First-principles data

crystal & space group & system & functional & remark & result \\
\hline
BAs (boron arsenide) & No. 216 & in tension along [211], other stresses relaxed & DFT-r2SCAN & - & stiffness of the softest long-wavelength acoustic wave (at 15% tensile strain) 33.3 GPa \\
regular aluminum–oxygen bond near the interface of Al2O3 on As-terminated GaAs(001) & - & 2.7 Å into the amorphous Al2O3 from interface 1, the upper As-terminated (001) face of GaAs against Al2O3, total charge 0, reaction: Al-O + H2 → Al-H + H-O & DFT-r2SCAN & one path at one site in one model; the bonds that change differ from those named; only H's modes are counted; not checked against measurements & zero-point correction to the forward barrier (with hydrogen) -0.003 eV; zero-point correction to the forward barrier (with deuterium) -0.002 eV; zero-point correction to the reverse barrier (with hydrogen) -0.143 eV; zero-point correction to the reverse barrier (with deuterium) -0.101 eV; zero-point correction to the reaction energy (with hydrogen) 0.140 eV; zero-point correction to the reaction energy (with deuterium) 0.099 eV \\
low quartz (silicon dioxide) & - & hafnium substitutional on silicon paired with a sulfur substitutional on oxygen, charge +3, spin 1/2, about C1 symmetry, nucleus: O with 2 Si at 1.59 to 1.64 Å, 3.01 Å from the atom with the most spin & DFT-HSE06 & - & principal ¹⁷O hyperfine value (smallest in size) -3.97 MHz; principal ¹⁷O hyperfine value (middle in size) -4.14 MHz; principal ¹⁷O hyperfine value (largest in size) -9.59 MHz; core-polarization part of the isotropic ¹⁷O hyperfine coupling 1.12 MHz \\
wurtzite AlN & P63mc & Li on Al's site next to S on N's site, charge +1, spin 1, about Cs symmetry, nucleus: Al with 4 N at 1.86 to 1.93 Å, 1.93 Å from the atom with the most spin, mean of 2 alike & DFT-HSE06 & the isotropic part lacks core polarization & principal ²⁷Al hyperfine value (smallest in size) -8.91 MHz; principal ²⁷Al hyperfine value (middle in size) -12.3 MHz; principal ²⁷Al hyperfine value (largest in size) -12.6 MHz \\
rutile germanium oxide & - & iron substitutional on germanium, charge +1, spin 3/2, about D2h symmetry, nucleus: O with 3 Ge at 1.87 to 1.94 Å, 4.3 Å from the atom with the most spin, mean of 2 alike & DFT-HSE06 & - & principal ¹⁷O hyperfine value (smallest in size) -0.91 MHz; principal ¹⁷O hyperfine value (middle in size) -0.96 MHz; principal ¹⁷O hyperfine value (largest in size) 1.46 MHz; core-polarization part of the isotropic ¹⁷O hyperfine coupling -0.74 MHz \\
bond-breaking step HCOOH* → COOH* + H* on oxygen-precovered ruthenium (0001), 9.8 O nm⁻² & - & 1.02 nm² cell & harmonic transition-state theory on rev-vdW-DF2 & this method missed its lab check on clean surfaces' barriers; the barrier may be too high, as the path starts above the reactants' lowest state & log10 of the forward rate constant in s⁻¹ (200 °C) 1.7; log10 of the forward rate constant in s⁻¹ (300 °C) 3.6; log10 of the forward rate constant in s⁻¹ (400 °C) 4.9; log10 of the backward rate constant in s⁻¹ (300 °C, per site at unit coverages) 4.7 \\
La_Zr + V_O complex at the (010)-plane 180° domain wall in Pca2₁ orthorhombic ZrO2 & - & with the tetragonal pattern kept and the polar layers in register, charge +1, defect at (0, 0, 0) and (0.25, -0.25, -0.25) of the non-polar parent's cell, 3-fold O site, one defect per 54 Å² of wall, wall moving with oxygen staying in its cation tetrahedron & r2SCAN on r2SCAN+rVV10 geometries & not checked against measurements & barrier for the same area of wall without the defect 0.056 eV \\
a free-standing (-111) film of 6 cation layers cut from monoclinic (P21/c) Hf0.5Zr0.5O2 & - & Hf and Zr in alternate planes, bare, doped with 2 Lu for Hf and 1 O vacancy per 44 Å² cell, dopants in the second cation layer & r2SCAN+rVV10 & not checked against measurements; includes a move of the O vacancy to the surface & solution energy (taking up bixbyite Lu2O3 and giving off monoclinic HfO2) 0.188 eV per Lu; change on doping in the vacuum-level step (face near the dopants minus far face) -0.75 eV \\
Al(100) + 9.4 I/nm² (adsorbed on the bare surface) & - & 1.27 nm² cell & r2SCAN+rVV10 & a rebuilt layer, which a real surface needn't reach & mean Bader charge (added I bonded to 2 Al) -0.74 e; mean I-Al bond length (added I bonded to 2 Al) 2.728 Å \\
α-aluminum trifluoride & - & potassium substitutional on aluminum & DFT-r2SCAN & this charge state isn't settled & distance from the K atom to its nearest neighbour, F (charge +4) 2.41 Å; displacement of the K atom from the lattice site (charge +4) 2.46 Å; distance from the K atom to its nearest neighbour, F (charge -1) 2.27 Å; displacement of the K atom from the lattice site (charge -1) 0.22 Å; distance from the K atom to its nearest neighbour, F (charge -2) 2.30 Å; displacement of the K atom from the lattice site (charge -2) 0.01 Å \\
amorphous indium-zinc oxide (1:1 In:Zn) & - & O atom (bonded to 2 In and 1 Zn; 3.00 Å from the defect) at an O vacancy holding one H (charge +1; as H on metal; the missing O was bonded to 1 In and 3 Zn; nearest metals In at 1.8 Å, Zn at 2.1 Å, Zn at 2.3 Å, Zn at 3.1 Å and Zn at 3.3 Å) & DFT-r2SCAN & such values missed their lab check; a learned potential made the glass; includes a lasting rearrangement of the glass & quadrupole coupling C_Q of ¹⁷O 5.19 MHz; field-gradient asymmetry η 0.30 \\
3C-silicon carbide & - & aluminum substitutional on silicon paired with an aluminum substitutional on silicon, in its lowest form at each charge & DFT-HSE06 & the pair may not be bound; not checked against measurements & relaxation volume (charge -2, Fermi level at the valence band top) 7.9 Å³; relaxation volume (charge -2, Fermi level at the conduction band bottom) 8.8 Å³; slope of the formation energy with tensile biaxial strain in the (001) plane (charge -2, Fermi level at the valence band top, minimum over orientations) -157 meV/%; slope of the formation energy with tensile biaxial strain in the (001) plane (charge -2, Fermi level at the valence band top, maximum over orientations) -144 meV/%; slope of the formation energy with tensile strain under uniaxial stress along [110] (charge -2, Fermi level at the valence band top, minimum over orientations) -83 meV/%; slope of the formation energy with tensile strain under uniaxial stress along [110] (charge -2, Fermi level at the valence band top, maximum over orientations) -72 meV/% \\
α-aluminium oxide & - & calcium substitutional on aluminum paired with a fluorine substitutional on oxygen, charge +2, spin 1, about C1 symmetry, nucleus: F with 2 Al at 1.84 to 2.01 Å and 1 Ca at 2.10 Å, part of the defect, 5.7 Å from the atom with the most spin & r2SCAN on HSE06 geometries & in a test radical the isotropic part was over 25% off the all-electron value & isotropic ¹⁹F hyperfine coupling a -0.84 MHz; axial ¹⁹F hyperfine coupling b (A∥ = a + 2b) 0.55 MHz \\
bare Au(111) & - & surface Au atom (bonded to 9 Au, and to Cl of the adsorbate; level with the adsorbate-free surface's top heavy atom; one of 5 alike) beside the adsorbed product of the step MoCl5 → MoCl4* + Cl*, coverage 0.86 per nm² & r2SCAN+rVV10 & the real surface's full reconstruction is left out; the product may have lower forms & shortest bond length Au-Au 2.79 Å; longest bond length Au-Au 3.14 Å; bond length Au-Cl (to the adsorbate) 2.61 Å \\
otherwise hydrogen-terminated Ge(110) surface & - & reaction PH2* + H* → PH* + H2(g) (elimination from an adsorbed fragment; the group's H leaves with the other site's H) at two bonded surface atoms (Ge-PH2 and Ge-H), 1.36 nm² cell & r2SCAN+rVV10 & the path's product lies well above the lowest & zero-point correction to the reaction energy (to the separated products) -0.18 eV \\
the aqueous oxidation of the Ge-Ge bond of GeH2(GeH3)-GeH3 (a cluster model of germanium) by H2O2 & - & 6 further explicit waters, etchant at 1 mol/L, one-step oxidation & B3LYP-D4/C-PCM & this method missed its lab check; ωB97M-V's barriers for Ge and SiGe are far above those from measured etch rates & Gibbs energy rise at 25 °C (between the two points that set ωB97M-V's barrier) 166.6 kJ/mol \\
zinc-blende GaP & F-43m & Re on Ga's site, net spin 0 μB at charge 0 and 1 μB at charge -1 & HISS & such values missed their lab check & vertical emission energy if radiative (electron capture at charge 0) 0.33 eV; vertical photoionization energy (electron release from charge -1) 0.69 eV; vertical emission energy if radiative (hole capture at charge -1) 1.85 eV; vertical photoionization energy (hole release from charge 0) 2.21 eV \\
HfO2 & Pca21 & N on O's site next to interstitial H, charge +1, spin 1/2, on the O site with 3 Hf at a mean 2.10 Å, about C1 symmetry & DFT-HSE06 & this charge is never the stable one; the electron may be partly the host's own & net spin on all the H atoms 0.03 electrons; net spin on all the Hf atoms 0.01 electrons; net spin on all the N atoms 0.63 electrons; net spin on all the O atoms 0.33 electrons \\
ZnInGaO4 (indium gallium zinc oxide) & No. 160 & silver substitutional on gallium, ordered model, neutral, 1e20 defects/cm³ & PBEsol (partly with r2SCAN force constants) + T-matrix and Boltzmann transport & the same calculation in r2SCAN missed its lab check; the real, disordered material conducts heat much less well & lattice thermal conductivity at 300 K (perpendicular to c) 20.1 W/(m K); lattice thermal conductivity at 300 K (along c) 15.0 W/(m K) \\
[CrO3(C2H5NO2)] in water & - & tetrahedral, singlet, ligand bound by 1 carboxyl O, protonated at amine N; ligand, in any protonation state: glycinate & B3LYP-D4/C-PCM with no outer waters & - & highest harmonic wavenumber 3491 cm-1 \\
gas-phase dissociation YH(tBu)2⁻ (rearranged) → Y(tBu)2⁻ (rearranged) + H & - & - & ωB97M-V//ωB97X-D3(BJ) & not checked against measurements & dissociation energy at 0 K 2.82 eV \\
Ge4SeS3 & P-1 & Ru on Ge's site, an ordered alloy, on the 2i site with 3 S neighbours at a mean 2.44 Å & DD-RSH-CAM & a charge may not be stable & zero phonon line (hole capture at charge -1) 1.19 eV; relaxation energy (hole capture at charge -1) 0.45 eV; mean phonon energy (hole capture at charge -1) 20 meV; lower bound on the Huang Rhys factor (hole capture at charge -1) 21.8; classical barrier to nonradiative capture (hole capture at charge -1) 0.31 eV; emission peak if radiative (hole capture at charge -1) 0.74 eV \\
substitutional Be on the Hf site in amorphous Hf41Si11N48 & - & mean over sites & DFT-r2SCAN & not checked against measurements; a learned potential made the glass; some hops don't start from their lowest state; only 2 sites gave a value; sites were chosen for an easy hop of the host's atom & barrier to hop into a neighbouring Hf vacancy 0.76 eV \\
CH3CH(CH3)OH* dissociation to CH3C(CH3)OH* and H* on the Ir(111) surface with 1.9 preadsorbed EtCp ligands per nm² & - & 1.61 nm² cell & harmonic transition-state theory on optB88-vdW//rev-vdW-DF2 & the same calculation in rev-vdW-DF2 missed its lab check on clean surfaces' barriers; may be too fast, as any rise to the separated fragments isn't counted & log10 of the forward rate constant in s⁻¹ (200 °C) 5.0; log10 of the forward rate constant in s⁻¹ (300 °C) 6.3; log10 of the forward rate constant in s⁻¹ (400 °C) 7.3 \\
amorphous WO3 & - & one N2 molecule & r2SCAN on r2SCAN+rVV10 geometries & not checked against measurements; a learned potential made the glass; its cells are open ones, with large voids; in some cells the gas only turns or shifts at the saddle, or a lower path may be missing, or the top is approximate, as no saddle converged, or what the saddle joins is unconfirmed, or counted from a lower form of the glass, or the barrier is only a lower bound for its path & barrier to diffusion (highest point of the easiest path through the glass, relative to the lowest site, median over 3 cells) 0.09 eV \\
bare (111)-oriented platinum surface & - & ordered monolayer of the carboxylic acid C12H24O2 (R-COOH → RCOO* + ½ H2, R = undecyl), 3.75 molecules per nm², 1 per cell & rev-vdW-DF2 & this kind of calculation missed its lab check; such tilts were far too large & tilt of the tails from the surface normal 48 degrees \\
amorphous indium-gallium oxide (1:2 In:Ga) & - & In atom (bonded to 6 O; to 5 O without the defect; 3.91 Å from the defect) at an O vacancy (charge +2; the missing O was bonded to 2 In and 1 Ga; nearest metals Ga at 2.2 Å, In at 2.5 Å, Ga at 2.5 Å, In at 2.9 Å and In at 3.5 Å) & LAK on r2SCAN geometries & such values missed their lab check, which had only other elements; a learned potential made the glass & quadrupole coupling C_Q of ¹¹⁵In -108 MHz \\
(001)-oriented polar orthorhombic Hf0.5Zr0.5O2 (space group Pca2_1) between short-circuited tantalum-terminated TaN(111) electrodes & - & 8 cation planes thick, ordered alloy, rock-salt TaN strained to fit the film, abrupt single-domain model, polarization counted from cubic fluorite, with 1/2 O removed and 1/2 N added for each outermost cation at its top interface, at the top electrode & r2SCAN+rVV10 & this method missed its lab check; an electrode reconstructed; a band edge is near the Fermi level in r2SCAN+rVV10, so carriers may spill into the film; electrons in the film probably pin an interface's barrier; includes any change in the interface's bonding & change in the electron barrier on polarization switching (pointing away from the electrode minus toward it) 1.18 eV \\
GaAs (gallium(III) arsenide) & No. 216 & ordered Sb-for-As substitution (1 per 4 As sites), neutral Ga4As3Sb cell of symmetry P-43m & DFT-r2SCAN & good to about 1 Å³ & volume change per Sb atom (from the pure host) 11.9 Å³ \\
β-silicon nitride & No. 176 & carbon substitutional on silicon paired with a vacancy on the nitrogen sublattice, on the N site with 3 Si neighbours at a mean 1.73 Å, net spin 0 μB at charge +1 and 1 μB at charge 0 & DD-r2SCAN & such values missed their lab check & relaxation energy (charge +1, from the geometry of charge 0) 1.27 eV; Huang Rhys factor (charge +1, from the geometry of charge 0) 14; effective phonon energy (charge +1, along the +1/0 configuration coordinate) 87 meV; relaxation energy (charge 0, from the geometry of charge +1) 0.94 eV; Huang Rhys factor (charge 0, from the geometry of charge +1) 11; effective phonon energy (charge 0, along the +1/0 configuration coordinate) 78 meV \\
In-on-Al substitutional defect near the amorphous Al2O3/amorphous In3GaZn2O8 heterointerface & - & 4.5 Å into the amorphous Al2O3 from interface 2, at a site bonded to 5 O & TASK & one site in one model; shallow levels aren't counted & stable charge across the gap of amorphous In3GaZn2O8 0.00 e \\
amorphous In-Ga-Zn oxide (In:Ga:Zn = 4:1:1) & - & O atom (bonded to 4 In; 3.94 Å from the defect) at an O vacancy holding one H (charge +1; as H on metal; the missing O was bonded to 3 In; nearest metals In at 2.1 Å, In at 2.3 Å, In at 2.5 Å, In at 3.1 Å and In at 3.2 Å) & HSE06 on r2SCAN geometries & such values missed their lab check; a learned potential made the glass & quadrupole coupling C_Q of ¹⁷O -2.26 MHz \\